Q: What does HSE06 give for a Si dangling bond (backed by three Si, a model of the Pb1 centre) with P in place of the Si near the interface of SiO2/Si(001) interface (0.7 Å into the Si from interface 2) (remark: one site in one model; not checked against measurements)?
A: The passivation reaction energy (negative if exothermic) exchanging atoms with black P and Si (Fermi level at mid-gap of Si) is -1.47 eV.